Computed values

intermetallic Au2Ga2Bi (I4/mmm, no. 139); r²SCAN; perceptual lightness L* 88; color coordinate a* -1; CIELAB b* (+ yellow, − blue) 1; chroma (C*ab) 1
Zr2Nb (P4/nmm); r²SCAN; perceptual lightness L* 78; color coordinate a* 6; CIELAB b* (+ yellow, − blue) 1; chroma (C*ab) 6
intermetallic Y5Ag (P4/mmm, no. 123); r²SCAN; perceptual lightness L* 76; color coordinate a* -1; CIELAB b* (+ yellow, − blue) 1; chroma (C*ab) 2
intermetallic LaY2Ir9 (R-3m, no. 166); r²SCAN; perceptual lightness L* 84; color coordinate a* 0.00; CIELAB b* (+ yellow, − blue) 5; chroma (C*ab) 5